[HSE] hexagonal ZrWN2 (P-6m2), point defect H_N (next to 2 W and 3 Zr), substituted fraction x = 1/16: density of electronic states g(E) within roughly 0.4 eV on either side of the Fermi level = 0.269 states/eV per atom
[r²SCAN] (1 0 0) tetragonal BaIr2As2 surface (I4/mmm), film 6.1 angstroms in thickness: average nearest-neighbour interatomic distance = 2.619 Å, extent of the slab's atomic coordinates along the surface normal = 4.618 Å, minimum distance between any two atoms = 2.364 Å
[r²SCAN] (0 0 1) orthorhombic Hf2Au8Zn surface (Immm), film 12.7 angstroms in thickness: WF = 4.27 eV
[WC] orthorhombic Ta2NbWRu2 (Cmmm) (remark: doubtful: it includes the strain energy of another functional's geometry): formation energy = -0.26 eV/atom
[GGA-PBEsol] rhombohedral CuPd4O8 (R3m): formation energy = -0.34 eV/atom
[MACE-MPA-0 (machine-learned potential)] rhombohedral PbSnO3 (R-3), point defect Bi_Sn, substituted fraction x = 1/8 (remark: doubtful: it relaxed to a cell whose proportions differ from the given one's by over 8%): substitution energy E_sub = 2.22 eV
[DFT-LDA] SiO2 (I-42d), Li substituting for Si, 6.25% Li: cell spin magnetic moment = 3 μ_B, maximum spin magnetic moment on a single atom = 0.590 μ_B
[DFT-LDA] TiSnS4 (P3m1), neutral S interstitial, 36-atom cell, from the pure elements (remark: doubtful: it includes the strain energy of another functional's geometry): formation energy = 0.08 eV
[GGA-PBEsol] Mg4ZnGa, (110) film, about 12 Å thick, with Si for the outermost Ga: average nearest-neighbour interatomic distance = 2.805 Å, thickness d from the bottommost to the topmost atom = 9.265 Å, first-neighbor distance from a substitutional site to the film's host atoms = 2.781 Å
[r²SCAN] trigonal NiCu3Al6 (P3m1), point defect v_Cu^0 (site 3 of 3), periodic cell with 30 atoms: density of electronic states g(E) within roughly 0.4 eV on either side of the Fermi level = 0.230 states/eV per atom
[SevenNet-0 (machine-learned potential)] hexagonal Mg3Ru2Ga3 (P-62m), point defect Co_Ru, substituted fraction x = 1/6: substitution energy E_sub = 0.58 eV
[GGA-PBEsol] BaLaNiRuO6 (I-4), (100) surface, 5.5 Å film: WF = 4.19 eV
[GGA-PBEsol] Ga2Al3P5 (R3m), (11-20) surface, 5.8 Å film: electron affinity (EA) = 5.20 eV
[BEEF-vdW] HfZrCoSi2 (C2/m), (010) surface, 7.7 Å film: WF = 4.45 eV
[r²SCAN] orthorhombic Li6AsP (Amm2): V/N = 15.2 Å³/atom
[GGA-PBEsol] monoclinic Ag2In2STeSe2 (C2): formation energy = -0.34 eV/atom